r2SCAN predicts that wz-GaN with a cation-site Cr concentration of 8.33% (zero pressure, one Ga$_{44}$Cr$_{4}$N$_{48}$ SQS, single-domain state) (remark: the same calculation in r2SCAN+rVV10 missed its lab check; the gap is narrow, which makes responses unsure) has a piezoelectric charge constant d33 of 2.8 pm/V, a piezoelectric charge constant d31 of -1.4 pm/V, a piezoelectric charge constant d15 of -2.6 pm/V and a d$_{33}$,f of a substrate-clamped film along the c axis of 2.08 pm/V. HSE06 gives HfO$_{2}$ in the polar orthorhombic Pca2_1 structure with Ca replacing 3.12% of the cations and O vacancies on 1.56% (compensating) and 1.56% (uncompensated) of the O sites (zero stress, single Hf$_{31}$CaO$_{62}$ SQS, single domain, axis 1 ∥ long axis, axis 3 ∥ P (fluorite reference)) (remark: not checked against measurements) a piezoelectric charge constant d33 of -1.7 pm/V, a piezoelectric charge constant d31 of -3.0 pm/V, a piezoelectric charge constant d32 of -1.6 pm/V, a piezoelectric charge constant d15 of -3.0 pm/V, a piezoelectric charge constant d24 of 5.8 pm/V and a d$_{33}$,f of a substrate-clamped film along the c axis of -3.06 pm/V. r2SCAN+rVV10 gives polar orthorhombic (Pca21) ZrO$_{2}$ with Sc on 6.25% of the cation sites and H on 3.12% of the anion sites (zero stress, single Zr$_{30}$Sc$_{2}$O$_{62}$H$_{2}$ SQS, single domain, axis 1 ∥ long axis, axis 3 ∥ P (fluorite reference)) (remark: not checked against measurements) a piezoelectric charge constant d33 of -2.2 pm/V, a piezoelectric charge constant d31 of -2.2 pm/V, a piezoelectric charge constant d32 of -3.2 pm/V, a piezoelectric charge constant d15 of -2.8 pm/V, a piezoelectric charge constant d24 of 7.7 pm/V and a d$_{33}$,f of a substrate-clamped film along the c axis of -3.92 pm/V. HSE06 predicts that polar orthorhombic (Pca21) ZrO2 with Tm on 6.25% of the cation sites and compensating vacancies on 1.56% of the O sites (stress-free, one quasi-random Zr30Tm2O63 cell, single domain, axis 1 the long one and 3 along the polarization as counted from fluorite) (remark: not checked against measurements) has a piezoelectric charge constant d33 of -1.3 pm/V, a piezoelectric charge constant d31 of -3.2 pm/V, a piezoelectric charge constant d32 of -2.7 pm/V, a piezoelectric charge constant d15 of -3.4 pm/V, a piezoelectric charge constant d24 of 7.6 pm/V and a d$_{33}$,f of a substrate-clamped film along the c axis of -3.02 pm/V. LDA predicts that Pca2₁ Hf$_{0.5}$Zr$_{0.5}$O$_{2}$ with Ge on 6.25% and Ce on 6.25% of the cation sites (zero stress, single Hf$_{14}$Zr$_{14}$Ge$_{2}$Ce$_{2}$O$_{64}$ SQS, single domain, axis 1 ∥ long axis, axis 3 ∥ P (fluorite reference)) (remark: not checked against measurements; uncertain, as one strain is very soft) has a piezoelectric charge constant d33 of -4.1 pm/V, a piezoelectric charge constant d31 of -1.5 pm/V, a piezoelectric charge constant d32 of -2.7 pm/V, a piezoelectric charge constant d15 of -2.1 pm/V and a piezoelectric charge constant d24 of 13.2 pm/V. HSE06 gives polar orthorhombic (Pca21) Hf$_{0.5}$Zr$_{0.5}$O$_{2}$ with Y on 6.25% of the cation sites and H on 3.12% of the anion sites (zero stress, single Hf$_{15}$Zr$_{15}$Y$_{2}$O$_{62}$H$_{2}$ SQS, single domain, axis 1 ∥ long axis, axis 3 ∥ P (fluorite reference)) (remark: not checked against measurements) a piezoelectric charge constant d33 of -1.5 pm/V, a piezoelectric charge constant d31 of -3.5 pm/V, a piezoelectric charge constant d32 of -2.0 pm/V, a piezoelectric charge constant d15 of -3.2 pm/V, a piezoelectric charge constant d24 of 6.0 pm/V and a d$_{33}$,f of a substrate-clamped film along the c axis of -3.12 pm/V. PBEsol predicts that Pca2₁ HfO$_{2}$:C (3.12% anion-site substitution, 3.12% of O sites vacant for charge compensation) (zero stress, Hf$_{32}$C$_{2}$O$_{60}$ supercell, single domain, axis 1 ∥ long axis, axis 3 ∥ P (fluorite reference)) (remark: not checked against measurements) has a piezoelectric charge constant d33 of -2.1 pm/V, a piezoelectric charge constant d31 of -2.0 pm/V, a piezoelectric charge constant d32 of -1.5 pm/V, a piezoelectric charge constant d15 of -0.1 pm/V, a piezoelectric charge constant d24 of 8.8 pm/V and a d$_{33}$,f of a substrate-clamped film along the c axis of -3.28 pm/V. r2SCAN+rVV10 predicts that scandium-doped wurtzite Zn$_{0.67}$Mg$_{0.33}$O (8.33% of the cation sites) with 4.17% compensating cation vacancies (zero pressure, one Zn$_{26}$Mg$_{16}$Sc$_{4}$O$_{48}$ SQS, single-domain state) (remark: this method missed its lab check; uncertain, as one strain is very soft; functionals disagree widely) has a piezoelectric charge constant d33 of 106.9 pm/V. r2SCAN gives titanium-doped Hf$_{0.25}$Zr$_{0.75}$O$_{2}$ in the polar Pca2_1 phase, Ti on 6.25% of cation sites (zero stress, single Zr$_{23}$Hf$_{7}$Ti$_{2}$O$_{64}$ SQS, single domain, axis 1 ∥ long axis, axis 3 ∥ P (fluorite reference)) (remark: not checked against measurements) a piezoelectric charge constant d33 of -2.6 pm/V, a piezoelectric charge constant d31 of -9.7 pm/V, a piezoelectric charge constant d32 of -3.2 pm/V, a piezoelectric charge constant d15 of -7.9 pm/V, a piezoelectric charge constant d24 of 7.1 pm/V and a d$_{33}$,f of a substrate-clamped film along the c axis of -5.34 pm/V.